Simulation summary

polar orthorhombic ZrO2 (space group 29) with cation-site Mg at 3.12% and compensating O vacancies on 1.56% of the O sublattice, (001)-oriented film at -2% biaxial strain, single Zr31MgO63 special quasirandom structure by DFT-LDA (remark: not checked against measurements) → calculated band gap (counting any defect levels) 3.59 eV
a bilayer of H-WSTe (S-W-Te from the bottom) on WSe2 in AbA BcB stacking, sites lettered from the bottom, anions in capitals, strained to a common lattice by r2SCAN+rVV10 (remark: not checked against measurements) → calculated band gap 0.75 eV
polar orthorhombic Hf0.5Zr0.5O2 with Sn substituting for 6.25% of the cations, 0 GPa, Hf15Zr15Sn2O64 quasirandom supercell, single configuration by HSE06 hybrid DFT (remark: not checked against measurements) → calculated band gap (counting any defect levels) 5.47 eV
Gd/Ta-codoped ZrO2 in the antipolar Pbca phase, 3.12 cation% Gd and 3.12 cation% Ta, 0 GPa, Zr30GdTaO64 quasirandom supercell, single configuration by HSE06 on r2SCAN+rVV10 geometries (remark: not checked against measurements; 4f levels left out) → calculated band gap (counting any defect levels) 5.27 eV